DFT results

Formula, Symmetry, Functional, Result
lead manganese tungsten oxide Pb2MnWO6, Pnma, r²SCAN+U, W 5d orbital occupancy per atom 3.0; W 5d-band center vs. VBM (occupied states) -5.32 eV; O 2p orbital occupancy per atom 5.0; O 2p-band center vs. VBM (occupied states) -3.48 eV
Na4Cr2O8·3H2O, Fdd2, DFT (r2SCAN), Cr 3d orbital occupancy per atom 3.9; Cr 3d-band center vs. VBM (occupied states) -3.32 eV; O 2p orbital occupancy per atom 4.9; O 2p-band center vs. VBM (occupied states) -2.02 eV; H 1s orbital occupancy per atom 0.4; H 1s-band center vs. VBM (occupied states) -6.36 eV
intermetallic Y6Mg23Co, Fm-3m, DFT (r2SCAN), Y 4d orbital occupancy per atom 2.5; barycentre of the filled part of the Y 4d band referenced to the Fermi energy -1.27 eV; Co 3d orbital occupancy per atom 7.9; barycentre of the filled part of the Co 3d band referenced to the Fermi energy -1.89 eV
intermetallic Ca3Ni2Ga4, C2/m, DFT (r2SCAN), Ni 3d orbital occupancy per atom 8.9; barycentre of the filled part of the Ni 3d band referenced to the Fermi energy -1.72 eV; Ga 4s orbital occupancy per atom 1.3; barycentre of the filled part of the Ga 4s band referenced to the Fermi energy -6.38 eV; Ga 4p orbital occupancy per atom 2.7; barycentre of the filled part of the Ga 4p band referenced to the Fermi energy -2.54 eV
intermetallic Mg8PtAg2, C2/m, DFT (r2SCAN), Pt 5d orbital occupancy per atom 9.5; barycentre of the filled part of the Pt 5d band referenced to the Fermi energy -3.40 eV; Ag 4d orbital occupancy per atom 9.9; barycentre of the filled part of the Ag 4d band referenced to the Fermi energy -5.47 eV
RbAg2TaTe4, Ama2, r²SCAN+rVV10, Te 5s orbital occupancy per atom 1.8; Te 5s-band center vs. VBM (occupied states) -11.01 eV; Te 5p orbital occupancy per atom 4.6; Te 5p-band center vs. VBM (occupied states) -2.38 eV
intermetallic HfRh8, I4/mmm, DFT (r2SCAN), Hf 5d orbital occupancy per atom 2.9; barycentre of the filled part of the Hf 5d band referenced to the Fermi energy -3.01 eV; Rh 4d orbital occupancy per atom 8.2; barycentre of the filled part of the Rh 4d band referenced to the Fermi energy -2.80 eV
K5HF4, R-3m, DFT (r2SCAN), K 3p orbital occupancy per atom 6.0; K 3p-band center vs. VBM (occupied states) -12.71 eV; H 1s orbital occupancy per atom 1.6; H 1s-band center vs. VBM (occupied states) -0.29 eV; F 2p orbital occupancy per atom 5.8; F 2p-band center vs. VBM (occupied states) -3.30 eV
C15H13Cl3EuN3O, P-1, r²SCAN+rVV10, Eu 4f orbital occupancy per atom 6.2; Eu 4f-band center vs. VBM (occupied states) -1.27 eV; C 2p orbital occupancy per atom 2.8; C 2p-band center vs. VBM (occupied states) -4.90 eV; O 2p orbital occupancy per atom 5.0; O 2p-band center vs. VBM (occupied states) -4.44 eV
intermetallic FrK2Ga9, I-4m2, DFT (r2SCAN), K 3p orbital occupancy per atom 6.0; K 3p-band center vs. VBM (occupied states) -15.73 eV; Ga 4s orbital occupancy per atom 1.1; Ga 4s-band center vs. VBM (occupied states) -6.29 eV; Ga 4p orbital occupancy per atom 2.2; Ga 4p-band center vs. VBM (occupied states) -3.14 eV
intermetallic Ti2NbCu2Zn2, C2/m, DFT (r2SCAN), Ti 3d orbital occupancy per atom 3.1; barycentre of the filled part of the Ti 3d band referenced to the Fermi energy -1.66 eV; Nb 4d orbital occupancy per atom 4.8; barycentre of the filled part of the Nb 4d band referenced to the Fermi energy -1.78 eV; Cu 3d orbital occupancy per atom 9.7; barycentre of the filled part of the Cu 3d band referenced to the Fermi energy -3.54 eV
Ba6Sb2AsTe, P21/c, r²SCAN+rVV10, Ba 5p orbital occupancy per atom 6.0; barycentre of the filled part of the Ba 5p band referenced to the Fermi energy -14.52 eV; Sb 5s orbital occupancy per atom 1.8; barycentre of the filled part of the Sb 5s band referenced to the Fermi energy -8.73 eV; Sb 5p orbital occupancy per atom 4.9; barycentre of the filled part of the Sb 5p band referenced to the Fermi energy -1.89 eV
lanthanum zinc silicide La8ZnSi2, C2/m, DFT (r2SCAN), La 5d orbital occupancy per atom 2.4; barycentre of the filled part of the La 5d band referenced to the Fermi energy -1.32 eV; La 4f orbital occupancy per atom 0.1; barycentre of the filled part of the La 4f band referenced to the Fermi energy -0.96 eV; Zn 3d orbital occupancy per atom 9.9; barycentre of the filled part of the Zn 3d band referenced to the Fermi energy -7.18 eV
silver thorium fluoride Ag2ThF6, Immm, DFT (r2SCAN), F 2p orbital occupancy per atom 5.5; F 2p-band center vs. VBM (occupied states) -3.99 eV
thorium ruthenium germanide ThRu2Ge2, I4/mmm, DFT (r2SCAN), Th 6d orbital occupancy per atom 2.6; barycentre of the filled part of the Th 6d band referenced to the Fermi energy -2.83 eV; Th 5f orbital occupancy per atom 0.5; barycentre of the filled part of the Th 5f band referenced to the Fermi energy -1.93 eV; Ru 4d orbital occupancy per atom 7.4; barycentre of the filled part of the Ru 4d band referenced to the Fermi energy -2.43 eV
NaW2O2Cl6, Imm2, r²SCAN+U+rVV10, W 5d orbital occupancy per atom 3.6; barycentre of the filled part of the W 5d band referenced to the Fermi energy -4.87 eV; O 2p orbital occupancy per atom 4.8; barycentre of the filled part of the O 2p band referenced to the Fermi energy -5.44 eV; Cl 3p orbital occupancy per atom 5.4; barycentre of the filled part of the Cl 3p band referenced to the Fermi energy -3.84 eV
iron gallium nitride Fe7GaN2, Fm-3m, DFT (r2SCAN), N 2p orbital occupancy per atom 4.3; barycentre of the filled part of the N 2p band referenced to the Fermi energy -6.99 eV
Mg2Rh3Al, Cmmm, DFT (r2SCAN), Rh 4d orbital occupancy per atom 8.7; barycentre of the filled part of the Rh 4d band referenced to the Fermi energy -2.07 eV; Al 3p orbital occupancy per atom 2.2; barycentre of the filled part of the Al 3p band referenced to the Fermi energy -3.41 eV
Sr2YRh4Sb3, P-4m2, DFT (r2SCAN), Y 4d orbital occupancy per atom 2.2; barycentre of the filled part of the Y 4d band referenced to the Fermi energy -2.63 eV; Rh 4d orbital occupancy per atom 8.6; barycentre of the filled part of the Rh 4d band referenced to the Fermi energy -2.45 eV; Sb 5s orbital occupancy per atom 1.6; barycentre of the filled part of the Sb 5s band referenced to the Fermi energy -10.18 eV
lanthanum yttrium iridium germanide La2YIr4Ge3, P-4m2, DFT (r2SCAN), La 5d orbital occupancy per atom 2.0; barycentre of the filled part of the La 5d band referenced to the Fermi energy -2.77 eV; La 4f orbital occupancy per atom 0.2; barycentre of the filled part of the La 4f band referenced to the Fermi energy -2.05 eV; Y 4d orbital occupancy per atom 2.2; barycentre of the filled part of the Y 4d band referenced to the Fermi energy -2.80 eV
RaPdTeO6, P312, DFT (r2SCAN), Pd 4d orbital occupancy per atom 7.9; Pd 4d-band center vs. VBM (occupied states) -3.42 eV; Te 5s orbital occupancy per atom 0.7; Te 5s-band center vs. VBM (occupied states) -9.41 eV; Te 5p orbital occupancy per atom 1.2; Te 5p-band center vs. VBM (occupied states) -5.31 eV
C12H12Cl2GaN, P21, r²SCAN+rVV10, N 2p orbital occupancy per atom 3.2; N 2p-band center vs. VBM (occupied states) -5.38 eV; H 1s orbital occupancy per atom 0.7; H 1s-band center vs. VBM (occupied states) -5.43 eV; Ga 4s orbital occupancy per atom 0.9; Ga 4s-band center vs. VBM (occupied states) -7.13 eV
LaMn2GeP, I4mm, DFT (r2SCAN), Ge 4s orbital occupancy per atom 1.4; barycentre of the filled part of the Ge 4s band referenced to the Fermi energy -8.99 eV; Ge 4p orbital occupancy per atom 3.2; barycentre of the filled part of the Ge 4p band referenced to the Fermi energy -2.90 eV; P 3p orbital occupancy per atom 3.9; barycentre of the filled part of the P 3p band referenced to the Fermi energy -4.12 eV
Na2Mg3(SO4)3(OH)2·4H2O, Cmc21, DFT (r2SCAN), H 1s orbital occupancy per atom 0.3; H 1s-band center vs. VBM (occupied states) -6.47 eV; S 3p orbital occupancy per atom 1.2; S 3p-band center vs. VBM (occupied states) -5.95 eV; O 2p orbital occupancy per atom 5.0; O 2p-band center vs. VBM (occupied states) -2.86 eV